Task: estimate the MS0 result for CaYPt2 (P4/mmm) (+1.5% uniaxial strain along [001], other dimensions held) (remark: doubtful).
Answer: avg. Fermi velocity vF 6.902 10⁵ m/s